First-principles data

When F on O's site next to Li on Zn's site in InGaZnO4 in P2/m (with its cations ordered, in its lowest form at each charge) is calculated with HSE (remark: not checked against measurements), the formation energy change ΔE_form of the defect in charge state 0 for a -1.5% hydrostatic change in cell volume is -32 meV, the formation energy change ΔE_form of the defect in charge state 0 for a +1.5% hydrostatic change in cell volume is 19 meV, the strain-induced shift in formation energy under -2% in-plane biaxial strain on (001), charge state q = 0 is 58 meV, the strain-induced shift in formation energy under +2% in-plane biaxial strain on (001), charge state q = 0 is -68 meV, the ΔE^f (q = 0, σ ∥ [100], ε = -1%) is 12 meV and the ΔE^f (q = 0, σ ∥ [100], ε = +1%) is -14 meV.
When the etch step *HfCl2 + *O + HF(g) + HF(g) → *HfCl2-F + *O-H + HF(g) (HF splitting its H-F bond over HfCl2 and O, with a second HF as the proton's relay) on chlorinated (-111) surface of monoclinic HfO2, with 2.3 terminal and 6.9 bridging Cl per nm² (at a site where one Hf atom starts bonded to O at 1.98, O at 2.03, O at 2.06, O at 2.17, O at 2.31, Cl at 2.42, Cl at 2.73 Å, 1.31 nm² cell) is calculated with rev-vdW-DF2//r2SCAN+rVV10 (remark: not checked against measurements; a higher saddle may lie on the way; includes the strain of a crowded layer), the activation energy Ea, referenced to the adsorbed state is 1.38 eV, the apparent activation barrier relative to the separated reactants is 0.70 eV and the reverse barrier from the adsorbed products is 0.58 eV.